Simulation summary

cubic CaYRh2 intermetallic [Fm-3m, No. 225] by HSE12s+SOC => density of states N(E) averaged over approximately EF ± 0.2 eV 0.304 states/eV per atom, Fermi velocity averaged over the Fermi surface 8.801 10⁵ m/s
tetragonal scandium gallium nitride (Sc6GaN7) [I4/mmm, No. 139], on the lattice of Sc6InN7 by DFT-HSE06 => calculated minimum direct band gap 1.127 eV
tetragonal cesium silver iodide (Cs3Ag2I) [P4/mmm, No. 123] by rev-vdW-DF2 => compression modulus 10 GPa
tetragonal Ti3Mo2Al intermetallic [P4/mmm, No. 123] by DFT-PBEsol => ρ0λ within the basal plane 5.738 10⁻¹⁶ Ω m², bulk resistivity × MFP, c direction 25.42 10⁻¹⁶ Ω m², Poisson's ratio (Hill) 0.378, polycrystalline longitudinal sound velocity 5.700 km/s, transverse wave speed cT in a polycrystalline solid 2.529 km/s, θD from elastic constants 339.9 K
trigonal silver tin gallium fluoride (AgSnGaF6) [P312, No. 149], -3% biaxial strain in the (11-20) plane by DFT (LDA) => E(ε) − E(0) 0.416 meV atom⁻¹, average in-plane normal stress (+ tensile, − compressive) -0.113 GPa
cubic TaMnCoAl intermetallic [F-43m, No. 216], at 4.5 GPa by evGW0@r2SCAN => calculated minimum direct band gap 0.398 eV
tetragonal RhCu4 intermetallic [I4/mmm, No. 139] by DFT-r2SCAN => density of states N(E) averaged over approximately EF ± 0.2 eV 0.766 states/eV per atom, direction-averaged Drude plasma frequency 6.067 eV, in-plane Drude plasma frequency 6.554 eV, ħω_p,c 4.954 eV, mean ρ0 × λ over crystal directions 7.253 10⁻¹⁶ Ω m², ρ0λ within the basal plane 6.206 10⁻¹⁶ Ω m²
HfTeH2 [R3m] by DFT-r2SCAN => directional harmonic mean hole mass ⟨1/mh*⟩⁻¹ 0.270 m_e, GH 64.06 GPa, Hill-averaged Young's modulus 157.5 GPa, C11 207.4 GPa, C12 56.34 GPa
orthorhombic AgPt3 intermetallic [Pmmm, No. 47] by DFT-PBEsol => compression modulus 236 GPa
monoclinic Cd3BiClI2 [Pm, No. 6] by DFT-HSE06 => calculated band gap 0.65 eV
orthorhombic barium cadmium fluoride (BaCdF4) [Cmcm, No. 63] by r2SCAN+D3(BJ) => average high-frequency dielectric constant 2.306, static refractive index n(0) averaged over directions 1.519
La5Ag [P4/mmm], +2% biaxial strain in the (110) plane by HSE12s => atomic volume 36.6 Å³ per atom